Calculated properties

[PBE0-D3(BJ) on r2SCAN+rVV10 geometries] Al₂SiO₅ with an amorphous structure, reaction Si-O + HF → Si-F + H-O of one molecule with one Si-O bond, for one 1.64 Å bond taken as typical, with O (linking 1 Si and 1 Al at 129°) displaced from the attacked Si (4-fold coordinated by O) (remark: a learned potential made the glass; the molecule splits at another bond first): calculated product-state energy gap of the cell at the Gamma point = 6.43 eV
[PBE0-D3(BJ) on r2SCAN+rVV10 geometries] hydrogenated a-SiCN containing 39 atom % H (Si₃₆N₂₂C₂₈H₅₄ supercell), reaction Si-CH3 + HCl → Si-Cl + CH4 of one molecule with one Si-CH3 bond, one site picked for a low-lying TS, d(Si–C) = 1.87 Å, attacked Si bound to 1 N + 3 C, leaving C to 3 H + 1 Si, ∠Si–C–X = 111°, 111°, 112° (remark: the glass is a bond-switching model): calculated HOMO–LUMO gap at Γ of the initial molecule-free cell = 5.39 eV, calculated HOMO–LUMO gap of the reactant-complex cell at Γ = 5.40 eV, calculated product-state energy gap of the cell at the Gamma point = 5.37 eV
[r2SCAN+rVV10] amorphous SiO₂ with one OH group per six Si atoms (Si₃₆O₇₅H₆ model), reaction Si-OH + HCl → Si-Cl + H2O of one molecule with one Si-OH bond, r(Si–O) = 1.62 Å, θ(Si–O–H) = 118°, one bond selected for low ETS, attacked Si CN = 4 (O), leaving O CN = 1 (H) + 1 (Si) (remark: the glass is a bond-switching model; a higher saddle may lie on the way): calculated HOMO–LUMO gap of the transition-state cell at Γ = 5.17 eV
[PBE0-D3(BJ) on r2SCAN+rVV10 geometries] HfAl₂O₅ with an amorphous structure, reaction Al-O + HF → Al-F + H-O of one molecule with one Al-O bond, representative scissile bond of 1.74 Å, attacked Al center 4-fold coordinated by O, departing O 3-fold by Al, angled 111° and 133° from that bond (remark: a learned potential made the glass; the molecule splits at another bond first; the attacked bond doesn't fully break): calculated product-state energy gap of the cell at the Gamma point = 6.36 eV
[PBE0-D3(BJ) on r2SCAN+rVV10 geometries] hydrogenated amorphous silicon carbide (SiC:H) with 42% H (modelled as Si40C44H60), reaction Si-Si + HF → Si-F + H-Si of one molecule with one Si-Si bond, at one 2.49 Å bond picked for a low product, with the attacked Si bonded to 1 H, 2 C and 1 Si, and the leaving Si to 3 C and 1 Si at angles of 98°, 107° and 135° to the bond (remark: the glass is a bond-switching model): calculated HOMO–LUMO gap at Γ of the initial molecule-free cell = 4.47 eV, calculated HOMO–LUMO gap of the reactant-complex cell at Γ = 4.46 eV, calculated HOMO–LUMO gap of the transition-state cell at Γ = 3.80 eV, calculated product-state energy gap of the cell at the Gamma point = 4.55 eV
[PBE0-D3(BJ) on r2SCAN+rVV10 geometries] organosilicate glass (SiCOH) with two methyl groups to three Si (modelled as Si27C18O45H54), reaction Si-O + CH3OH → Si-OCH3 + H-O of one molecule with one Si-O bond, at one 1.62 Å bond picked as typical, with the attacked Si bonded to 3 O and 1 C, and the leaving O to 2 Si at an angle of 150° to the bond (remark: the glass is a bond-switching model): calculated HOMO–LUMO gap at Γ of the initial molecule-free cell = 7.91 eV, calculated HOMO–LUMO gap of the reactant-complex cell at Γ = 7.65 eV, calculated HOMO–LUMO gap of the transition-state cell at Γ = 7.28 eV, calculated product-state energy gap of the cell at the Gamma point = 7.89 eV
[PBE0-D3(BJ) on r2SCAN+rVV10 geometries] Y₂Si₂O₇ with an amorphous structure, reaction Y-O + H2O → Y-OH + H-O of one molecule with one Y-O bond, one site picked for a low TS, d(Y–O) = 2.39 Å, CN(attacked Y) = 8 O, CN(leaving O) = 1 Si + 2 Y, angles to the bond at O = 92°, 112° (remark: a learned potential made the glass): calculated HOMO–LUMO gap at Γ of the initial molecule-free cell = 6.63 eV
[PBE0-D3(BJ) on r2SCAN+rVV10 geometries] PSG with a 1:8 P:Si atomic ratio (modeled as Si₃₂P₄O₇₄), reaction P-O + H2 → P-H + H-O of one molecule with one P-O bond, one reaction site chosen for a low transition state: 1.55 Å bond, attacked P 4-fold coordinated by O, leaving O linked to 1 P and 1 Si at 147° from the bond (remark: the glass is a bond-switching model; the highest of 2 saddles; the H passes by way of another atom; a higher saddle may lie on the way): calculated HOMO–LUMO gap of the transition-state cell at Γ = 6.07 eV
[PBE0-D3(BJ) on r2SCAN+rVV10 geometries] Si₂N₂O with an amorphous structure, reaction Si-O + HF → Si-F + H-O of one molecule with one Si-O bond, at one 1.68 Å bond selected for a low product energy, attacked Si coordinated by 3 O and 1 N, leaving O by 2 Si, Si–O–Si angle 89° (remark: a learned potential made the glass; the molecule splits at another bond first): calculated product-state energy gap of the cell at the Gamma point = 4.98 eV
[PBE0-D3(BJ) on r2SCAN+rVV10 geometries] ZrO₂ with an amorphous structure, reaction Zr-O + NH3 → Zr-NH2 + H-O of one molecule with one Zr-O bond, at one 2.18 Å bond picked for a low product, with the attacked Zr bonded to 6 O, and the leaving O to 4 Zr at angles of 100°, 103° and 106° to the bond (remark: a learned potential made the glass): calculated HOMO–LUMO gap at Γ of the initial molecule-free cell = 6.01 eV, calculated HOMO–LUMO gap of the reactant-complex cell at Γ = 5.90 eV
[PBE0-D3(BJ) on r2SCAN+rVV10 geometries] amorphous Nb2O5, reaction Nb-O + H2O → Nb-OH + H-O of one molecule with one Nb-O bond, at one 1.91 Å bond picked as typical, with the attacked Nb bonded to 5 O, and the leaving O to 2 Nb at an angle of 151° to the bond (remark: a learned potential made the glass; the attacked bond doesn't fully break): calculated HOMO–LUMO gap of the transition-state cell at Γ = 5.06 eV, calculated product-state energy gap of the cell at the Gamma point = 5.05 eV
[PBE0-D3(BJ) on r2SCAN+rVV10 geometries] amorphous SiBCN with 8 at.% H (Si₂₈B₂₄N₅₄C₈H₁₀ model), reaction B-C + HF → B-F + H-C of one molecule with one B-C bond, at one 1.64 Å bond picked for a low product, with the attacked B bonded to 1 N and 2 C, and the leaving C to 2 B and 2 Si at angles of 91°, 117° and 121° to the bond (remark: the glass is a bond-switching model; this glass's gap and easiest reactions may be those of defects; the molecule splits at another bond first): calculated product-state energy gap of the cell at the Gamma point = 3.76 eV
[PBE0-D3(BJ) on r2SCAN+rVV10 geometries] Ta₂O₅ with an amorphous structure, reaction Ta-O + H2O → Ta-OH + H-O of one molecule with one Ta-O bond, one scissile bond of 1.85 Å selected for a low-lying transition state, with 5 O around the target Ta and 2 Ta around the leaving O, whose other bond is at 134° to it (remark: a learned potential made the glass; the attacked bond doesn't fully break; a higher saddle may lie on the way): calculated HOMO–LUMO gap of the transition-state cell at Γ = 5.48 eV
[PBE0-D3(BJ) on r2SCAN+rVV10 geometries] amorphous La2Si2O7, reaction La-O + H2O → La-OH + H-O of one molecule with one La-O bond, at one 2.75 Å bond picked for a low transition state, with the attacked La bonded to 8 O, and the leaving O to 1 Si and 2 La at angles of 92° and 98° to the bond (remark: a learned potential made the glass): calculated HOMO–LUMO gap at Γ of the initial molecule-free cell = 6.59 eV, calculated HOMO–LUMO gap of the reactant-complex cell at Γ = 6.72 eV
[PBE0-D3(BJ) on r2SCAN+rVV10 geometries] Si₄O₅N₂ with an amorphous structure, reaction Si-O + HF → Si-F + H-O of one molecule with one Si-O bond, a single 1.64 Å bond, picked for its low TS energy, between the attacked Si (bound to 3 O, 1 N) and the leaving O (bound to 2 Si, bond angle 94°) (remark: a learned potential made the glass): calculated HOMO–LUMO gap at Γ of the initial molecule-free cell = 5.80 eV, calculated HOMO–LUMO gap of the reactant-complex cell at Γ = 5.87 eV, calculated HOMO–LUMO gap of the transition-state cell at Γ = 5.95 eV, calculated product-state energy gap of the cell at the Gamma point = 5.74 eV
[r2SCAN+rVV10] H-free amorphous silicon oxycarbide with 9 at.% C (Si₄₂C₁₀O₆₄ model), reaction Si-O + HCl → Si-Cl + H-O of one molecule with one Si-O bond, at one 1.68 Å bond selected for a low product energy, attacked Si coordinated by 3 O and 1 C, leaving O by 2 Si, Si–O–Si angle 125° (remark: the glass is a bond-switching model): calculated HOMO–LUMO gap at Γ of the initial molecule-free cell = 5.45 eV, calculated HOMO–LUMO gap of the reactant-complex cell at Γ = 5.49 eV, calculated HOMO–LUMO gap of the transition-state cell at Γ = 5.02 eV, calculated product-state energy gap of the cell at the Gamma point = 5.58 eV